Computed values

According to HSE06, monoclinic Au2CsK2RbSb2 (space group Pm) (biaxially strained by -1% in the (001) plane) has a calculated band gap of 1.6 eV.